Sb_Si at the (112)[1-10] symmetric tilt grain boundary in C11b WSi2, A = 0.82 nm² per solute by RPBE (remark: not checked against measurements; the solute relaxes over 1 Å off that site) → segregation energy from a substitutional site in bulk WSi2 (negative if bound) (most stable site) -1.11 eV
B substituting for Si at the coincidence interface of tetragonal WSi2(110) with N-terminated TiN(111), substituting on the most open Si site, one solute atom per 0.71 nm², matched at 4:9 surface cells, rotated by 0.2°, TiN strained by 1.2% and 0.4% by r²SCAN (remark: not checked against measurements; an idealized interface, with no sites tried inside the TiN) → segregation energy from a substitutional site in bulk WSi2 (negative if bound) 0.16 eV